First-principles data

## VCu3O5 (P4/nmm)
r²SCAN+U results
energy of formation: -1.24 eV/atom

## Mg3Fe13V8O32 (C2/m)
DFT-r2SCAN results
energy of formation: -2.16 eV/atom

## Ti13Mn5Cu6O4 (Cm)
DFT-r2SCAN results
energy of formation: -0.94 eV/atom

## WVCoN4 (P3m1)
DFT-r2SCAN results
energy of formation: -0.53 eV/atom

## Ba2GeO3 (Pnma)
DFT-r2SCAN results
energy of formation: -2.53 eV/atom

## ZnMgLi2P2 (P-4m2)
LAK results
energy of formation: -0.76 eV/atom

## RhTi10Sb5 (I422)
DFT-r2SCAN results
energy of formation: -0.60 eV/atom

## PtO5Se (I-4)
r²SCAN+rVV10 results
energy of formation: -0.53 eV/atom

## In5CuSr (P4/nmm)
DFT-r2SCAN results
energy of formation: -0.23 eV/atom

## ScZnN (P4/nmm)
DFT-r2SCAN results
energy of formation: -1.31 eV/atom

## VLaS4 (P-1)
r²SCAN+rVV10 results
energy of formation: -1.55 eV/atom

## Fe2NbC2 (P-3m1)
DFT-r2SCAN results
energy of formation: -0.05 eV/atom

## Cu3SiTe (P2/c)
r²SCAN+rVV10 results
energy of formation: -0.06 eV/atom

## Bi4Al3Ta3 (Cm)
r²SCAN+rVV10 results
energy of formation: -0.11 eV/atom

## Cu2Ba2Se3 (Cm)
DFT-r2SCAN results
energy of formation: -1.37 eV/atom

## ZnCu2O4 (Fd-3m)
DFT-HSE06 results
energy of formation: -0.72 eV/atom